Simulation summary

r2SCAN+rVV10 gives Ni4SrP2(100) in Cmmm (film thickness 9.7 Å) a density of states within about 0.2 eV of the Fermi level of 0.705 states/eV per atom. PBEsol predicts that Ni3Pd3Ge2Si(10-10) in P-62m (film thickness 21.5 Å) has a density of states within about 0.2 eV of the Fermi level of 0.322 states/eV per atom. vdW-DF-C09 predicts that GaAgAu2Sc4(11-20) in R-3m (film thickness 11.9 Å) has a density of states within about 0.2 eV of the Fermi level of 0.881 states/eV per atom. HSE06 predicts that MoW5(110) in C2/m (film thickness 6.0 Å) has a density of states within about 0.2 eV of the Fermi level of 0.718 states/eV per atom. r2SCAN gives Ga2NiBa(001) in Cmcm (film thickness 14.1 Å) a density of states within about 0.2 eV of the Fermi level of 0.619 states/eV per atom. optB88-vdW predicts that ordered Hf0.5Ti0.5Ge2(110) in C2/m (film thickness 11.8 Å) has a density of states within about 0.2 eV of the Fermi level of 0.652 states/eV per atom. WC gives Al3Au2IrZrHf2(010) in Amm2 (film thickness 5.8 Å) a density of states within about 0.2 eV of the Fermi level of 0.799 states/eV per atom. r2SCAN+rVV10 predicts that InWO4(010) in P21/c (film thickness 7.2 Å) has a density of states within about 0.2 eV of the Fermi level of 0.378 states/eV per atom. PBEsol predicts that Ga5CrTi6(001) in Immm (film thickness 12.0 Å) has a density of states within about 0.2 eV of the Fermi level of 1.012 states/eV per atom. HSE06 gives the (010) surface of Zr3Ti2TaN6 in C2/m (14.0 Å film) a density of states within about 0.2 eV of the Fermi level of 0.331 states/eV per atom. r2SCAN+D3(BJ)-ATM gives Y3Se2 in R-3c a density of states within about 0.2 eV of the Fermi level of 0.755 states/eV per atom. r2SCAN gives CuAu5 in P-62m a density of states within about 0.2 eV of the Fermi level of 0.288 states/eV per atom. HSE06 gives CuNiScMg in F-43m a density of states within about 0.2 eV of the Fermi level of 0.545 states/eV per atom and a mean Fermi velocity of 6.578 10⁵ m/s. HSE06 gives the (100) surface of LaYBi in I4/mmm (8.9 Å film) a density of states within about 0.2 eV of the Fermi level of 0.935 states/eV per atom. r2SCAN predicts that Ag2CoSc3(010) in Cmmm (film thickness 20.5 Å) has a density of states within about 0.2 eV of the Fermi level of 0.746 states/eV per atom. r2SCAN+rVV10 gives TaMn4Al3 in P4/mmm a density of states within about 0.2 eV of the Fermi level of 0.512 states/eV per atom, a spin polarisation near the Fermi level of -31.92 % and a largest spin moment on one atom of 3.445 μB.